r2SCAN meta-GGA gives low-density amorphous InGaZnO$_{4}$ (5.24 g/cm³) with one O atom replaced by Cl (O site, d(O–Ga) = 1.81, 1.86 Å and d(O–Zn) = 2.00 Å in the pristine structure, E$_{F}$ = E$_{CBM}$, chemical potentials from ½Cl$_{2}$ and ½O$_{2}$) (remark: a learned potential made the glass; not checked against measurements; one site in one model) a defect formation energy, q = +1 of 1.27 eV.
LDA on rescaled PBEsol geometries gives the step along [011] on the (100) surface of Ir (space group Fm-3m) (unreconstructed, one layer high, from the vicinal (3 -1 1) surface with terraces 4.1 Å wide) (remark: the same calculation in r2SCAN+rVV10 missed its lab check) a step formation energy E$_{step}$ per unit cell along the step of 271 meV and a step energy per unit length of 100.3 meV/Å.